Calculated properties

C at the asymmetric 33.6° grain boundary (-2 -13 5)/(-3 -3 2) (Σ33) in bcc Mo, lowest-energy decoration found, 1.43 solute atoms per nm² | DFT (PBEsol) (remark: not checked against measurements) | per-solute average segregation energy vs. the ground-state site in bulk Mo, negative if bound: -2.41 eV
Si<sub>0.75</sub>Ge<sub>0.25</sub>(001)-(2×1) with H background coverage around the reaction site, fully strained to Si (−1.0%), reaction SiHCl3(g) → SiHCl2* + Cl* (dissociative adsorption; SiHCl2 goes to the Ge atom and Cl to the Si atom) at the two atoms of one dimer (bare Si and bare Ge), 2.36 nm² slab cell | transition-state theory on ωB97M-V//r²SCAN+rVV10 (remark: r2SCAN+rVV10 missed its lab check on barriers; one random arrangement of the alloy) | log10 of the number of barrier crossings per second per free site from the gas at 1 Torr, 400 °C: 2.1 | log10 of the number of barrier crossings per second per free site from the gas at 1 Torr, 600 °C: 1.9 | log10 of the number of barrier crossings per second per free site from the gas at 1 Torr, 800 °C: 1.8 | log10 of the number of barrier crossings per second per free site from the gas at 1 Torr, 1000 °C: 1.8 | log10 of the rate coefficient in s⁻¹ for crossing the barrier out of the adsorbed state at 400 °C: 9.5 | log10 of the rate coefficient in s⁻¹ for crossing the barrier out of the adsorbed state at 600 °C: 10.0
wurtzite-structure GaN with 4.17% of its cation sites occupied by B, (0001) film, biaxial strain ε = 0%, one Ga<sub>46</sub>B<sub>2</sub>N<sub>48</sub> quasirandom cell, no domain walls | DFT (PBEsol) (remark: not checked against measurements) | piezoelectric coefficient e<sub>33</sub>: 0.71 C/m2 | piezoelectric coefficient e<sub>31</sub>: -0.41 C/m2 | piezoelectric coefficient e<sub>15</sub>: -0.27 C/m2 | piezoelectric modulus e<sub>31</sub>,f of a laterally clamped film: -0.59 C/m2
InGaZnO<sub>4</sub> with an amorphous structure, O atom (neighbours Ga at 1.84 Å (which has 4 O), Ga at 2.09 Å (5 O), Zn at 2.25 Å (5 O), In at 2.25 Å (6 O)), quenched sample no. 1, free of defects | r2SCAN meta-GGA (remark: not checked against measurements; a learned potential made the glass) | initial-state ΔBE(O 1s) vs. the O mean in the defect-free film: -0.18 eV
gas-phase reaction Al(CH3CH(CH2)CH3)2F → Al(CH3CH(CH2)CH3)(CH3CHCH2)F + CH3 | PBE0-D3(BJ) (remark: not checked against measurements) | ΔH_298K of reaction: 312.3 kJ mol⁻¹ | entropy change of the reaction at 298 K and 1 bar: 169 J/(mol K)
hydroxyl-covered monoclinic ZrO<sub>2</sub>(-111) with a bridging OH density of 4.5 × 10¹⁴ cm⁻², surface Zr atom (bonded to 6 O, and to S of the adsorbate; 1.6 Å below the adsorbate-free surface's top heavy atom) beside intact adsorbed EtSH, adsorbed at a surface density of 0.75 × 10¹⁴ per cm² | r²SCAN on r²SCAN+rVV10 geometries (remark: at best metastable, as a reacted form is lower) | ground-state Bader charge of Zr: 2.62 e | Bader atomic charge q(Zr) in the core-hole final state, hole charge counted: 2.66 e
the gas-phase dissociative ionization e⁻ + GaCl(NMe2)2 → GaCl(NMe2)⁺ + NMe2 + 2 e⁻ | B2GP-PLYP-D3(BJ)//ωB97X-D3(BJ) (remark: not checked against measurements) | thermodynamic threshold (T = 0 K): 10.33 eV
clean GaN(11-20), reaction GaCl(g) → GaCl* (adsorption of a growth species), 1.14 nm² cell | r²SCAN+rVV10 (remark: not checked against measurements) | adsorption energy (negative values indicate binding): -2.12 eV
2H-MoS2 (space group P63/mmc), Te on S's site, with the pure elements as reservoirs | HSE06 hybrid DFT (remark: not checked against measurements) | defect formation energy at mid-gap: 1.14 eV | preferred defect charge q with the electron chemical potential at mid-gap: 0.00 e | formation energy at the VBM for charge state 0: 1.14 eV
polar Pca2₁ phase of Hf<sub>0.5</sub>Zr<sub>0.5</sub>O<sub>2</sub> with 3.12 cat.% Mg and compensating vacancies on 1.56% of O sites, (111) thin film, in-plane biaxial strain +2%, one Zr<sub>16</sub>Hf<sub>15</sub>MgO<sub>63</sub> quasirandom supercell, homogeneous ferroelectric switching along the polar/spacer layer-exchange path | DFT (PBEsol) (remark: not checked against measurements; another path to the same state is lower) | barrier height for polarization switching: 66.7 meV per formula unit
monoclinic HfO<sub>2</sub> (space group P2<sub>1</sub>/c, No. 14), Cu interstitial (Cu<sub>i</sub>), total spin moment of 0 μB in the +3 charge state and 1 μB in the +2 charge state | r2SCAN meta-GGA (remark: such values missed their lab check) | 0 K emission peak width (FWHM) for capture of a CBM electron by the +3 charge state: 0.54 eV
amorphous SiO2 with 4.1 OH per nm², band of the Si-O stretch of OH bonded to Si (mixed with the motion of the slab's own bonds; one mode per cell) at the reacting site before the step O-H* + SiMe3(OEt) → O-SiMe3* + EtOH, 1.5 nm² cell | rev-vdW-DF2 (remark: not checked against measurements; one small patch, and a learned potential made the glass; less sure, as it couples to atoms that were held) | infrared band strength per cell for out-of-plane polarisation: 0.8 km/mol